DFT-PBEsol gives tetragonal (P42/nmc) HfO2 with Ba on 3.12% of the cation sites and compensating vacancies on 1.56% of the O sites (clamped to the polar phase's (001) plane at -1% biaxial strain, in its own lowest orientation, one quasi-random Hf31BaO63 cell) (remark: not checked against measurements; the tetragonal cell is distorted, and is tetragonal only on average) a shortest pseudocubic lattice parameter of 4.970 Å, an intermediate pseudocubic lattice parameter of 5.128 Å and a length of the longest pseudocubic cell edge of 5.196 Å.
DFT-PBEsol gives wurtzite Al0.83Sc0.17N with 12.5% La on the cation sublattice (stress-free, one quasi-random Al34Sc8La6N48 cell) a static k value perpendicular to the c-axis at fixed strain of 12.00 and an ε_33^S (static) of 15.69.
transition-state theory on optB88-vdW//r2SCAN+rVV10 gives the reaction MoO2Cl* + H2 → MoHOCl(OH)* on (0001)-oriented AlN (uppermost Al sites ¾ NH2, ¼ NH3) with N-bound MoO2Cl left by HCl elimination between MoO2Cl2 and a surface N-H group (1.00 nm² cell, gas at 10 Pa) (remark: not checked against measurements; the polar slab has an unscreened field; the precursor's own reaction is doubtful; the reference surface relaxed to a lower form; with estimated vibrations) a decadic logarithm of the rate coefficient in s⁻¹ for reaction out of the adsorbed state at 250 °C of -7.1.
LAK on r2SCAN geometries predicts that a hydroxyl's H at interstitial H (charge +1) in amorphous InGaZnO4 (cooled at 3 K/ps) (remark: such values missed their lab check, which had only other elements; a learned potential made the glass; some sites include a lasting rearrangement of the glass) has a magnitude of the ²H NQCC C_Q, 26-site average of 0.233 MHz, a minimum magnitude of the ²H quadrupolar coupling constant C_Q over 26 sites of 0.140 MHz, a maximum magnitude of the ²H quadrupolar coupling constant C_Q over 26 sites of 0.300 MHz, a 1σ variation over 26 sites in the unsigned ²H NMR quadrupolar coupling C_Q of 0.041 MHz, a ²H nuclear quadrupole coupling constant C_Q for H on O coordinated to 2 In and 1 Zn (mean absolute value, 4 sites) of 0.270 MHz and a ²H nuclear quadrupole coupling constant C_Q for H on O coordinated to 1 In and 1 Ga (mean absolute value, 3 sites) of 0.209 MHz.
r2SCAN ΔSCF predicts that a random atom in amorphous In-Ga-Zn-O (In:Ga:Zn = 1:1:4) (defect-free) (remark: not checked against measurements; a learned potential made the glass) has an In 3d core-level binding energy shift relative to the In average in the defect-free film (maximum over 8 sites) of 0.35 eV, an In 3d ΔBE spread (1σ over 8 sites) of 0.24 eV, a mean shift in O 1s core-electron binding energy (ΔCEBE) across 32 sites, measured from the oxygen average in the defect-free film of -0.03 eV, an O 1s chemical shift with respect to the average O 1s binding energy in the defect-free film, lowest of 32 sites of -0.64 eV, an O 1s core-level binding energy shift relative to the O average in the defect-free film (maximum over 32 sites) of 0.82 eV and an O 1s ΔBE spread (1σ over 32 sites) of 0.35 eV.
r2SCAN+rVV10//rev-vdW-DF2 predicts that the reaction BOC(CF3)(CHC(CF3)(O))* → hfac* + B* on Cu(111) (hfac: hexafluoroacetylacetonate) (remark: not checked against measurements) has an energy of reaction with all species adsorbed separately of 1.41 eV.
DFT-HSE06 gives an Al atom (bonded to 5 O at 1.81 to 1.97 Å; 2.1 Å from the defect's centre; 1.8 Å into the amorphous Al2O3 from the interface at the Ga face (0001) of Al0.25Ga0.75N) at an O vacancy (charge 0; 0.8 Å into the amorphous Al2O3 from the interface at the Ga face (0001) of Al0.25Ga0.75N) in a stack of Al2O3 on Al0.25Ga0.75N(0001) (remark: one small model of the interface; the glass has partly ordered) an Al IAO charge (ground state) of 1.26 e.
a mean-field microkinetic model on rev-vdW-DF2 (worse than guessing on published processes) predicts that thermal ALD of Rh on Rh(111) from Rh(C2H4)2Cp, then N2H4 (doses: 10 Pa for 2 s then 100 Pa for 10 s, with 5 s purges) (remark: this model missed its lab check; the model has no sink for the precursor's carbon, so any that stays limits growth; rests on which adsorbates are assumed to crowd each other; the precursor may go on decomposing, so the real window may end far lower; the film may be impure) has a bottom of the ALD process temperature window, scan of 50–400 °C of 350 °C.
RPBE predicts that Zn substituting for Al at the Σ3 (112)[1-10] symmetric tilt grain boundary in CsCl-type RuAl (one solute atom per 0.87 nm²) (remark: not checked against measurements) has an energy change on moving the solute from a substitutional site in bulk RuAl to the most stable segregation site of -0.28 eV.
ωB97M-V//ωB97X-D3(BJ) gives the gas-phase dissociative electron attachment e⁻ + Si(iBu)F2 → SiF2 + iBu⁻ (remark: not checked against measurements) a thermochemical threshold at 0 K of 1.43 eV.
r2SCAN+rVV10//rev-vdW-DF2 predicts that the reaction CH3C(CH)CH2* → CH2C(CH)CH2* + H* on Ru(10-15) (remark: the same calculation in rev-vdW-DF2 missed its lab check) has an activation energy from the adsorbed reactant of 0.02 eV.
harmonic transition-state theory on RPBE//rev-vdW-DF2 predicts that the surface reaction IrCl3(ads) + SiI3(ads) → IrCl2(ads) + SiClI3(ads) on Si-terminated IrSi(011) (lattice parameters b < a < c) (remark: a lower path, on which other bonds change too, may exist; the barrier may be far too high, as the path may not begin at the reactant's lowest pose; further bonds break past the saddle) has a 300 °C reverse rate constant per site at unit coverages, log10(k/s⁻¹) of 8.0.
rev-vdW-DF2 gives Ni_3 cluster on Si(111):H with each top-layer Si atom bonded to one H (lowest form found, including any reaction with the surface) (remark: the same calculation in r2SCAN+rVV10 missed its lab check; it reacts with the surface, and a lower structure may well be missing) an energy per metal atom referenced to the bulk phase of the metal of 0.82 eV.
PBE0-D3(BJ)//ωB97X-D3(BJ) gives ion-pair production in the gas phase (e + ZnHCl → ZnCl⁺ + H⁻ + e) (remark: not checked against measurements) a thermochemical threshold at 0 K of 11.63 eV.
PBEsol (partly with r2SCAN force constants) + T-matrix and Boltzmann transport gives Fe_i in carbon (C) [Fd-3m] (charge +1, 1 unpaired electron, no free-carrier scattering, 1e20 defects/cm³) (remark: the same calculation in r2SCAN missed its lab check on dopants that give free carriers; leaves out scattering by the defect's spin or reorientation; from a small supercell, whose images affect the defect strongly) a lattice thermal conductivity κ_L at 300 K with the defect modeled as a massless force-constant perturbation of 568 W m-1 K-1.
binary-encounter-Bethe (BEB) theory on Hartree-Fock orbitals with an ωB97M-V threshold predicts that gaseous SeBr(NH2) (name: amidobromoselenium) (remark: not checked against measurements) has a total electron-impact ionization cross section at 70 eV of 10.5 Å², a total electron-impact ionization cross section at 100 eV of 9.91 Å², a total electron-impact ionization cross section at 200 eV of 7.53 Å², a total electron-impact ionization cross section at 500 eV of 4.27 Å² and a total electron-impact ionization cross section at 1000 eV of 2.55 Å².